1. orthorhombic BaCu2O4 (barium copper oxide) in No. 62: r²SCAN+U net magnetic moment 0.00 μB/atom
2. tetragonal Al2GeTe in No. 122: HSE06+D3 net magnetic moment 0.00 μB/atom
3. orthorhombic PbZnO2 (lead zinc oxide) in No. 61: DFT-r2SCAN net magnetic moment 0.00 μB/atom
4. cubic Sc4P3S in No. 221: DFT-r2SCAN net magnetic moment 0.00 μB/atom
5. Ag2CdGeTe4 in I-4: DFT-r2SCAN net magnetic moment 0.00 μB/atom
6. orthorhombic Ru2Ir2BeSi2 (ruthenium iridium beryllium silicide) in No. 62: DFT-PBEsol net magnetic moment 0.00 μB/atom
7. Mg2NbO2F3 in Pnma: DFT-r2SCAN net magnetic moment 0.00 μB/atom
8. ScRu2Ge2 in P4/nmm: DFT-r2SCAN net magnetic moment 0.00 μB/atom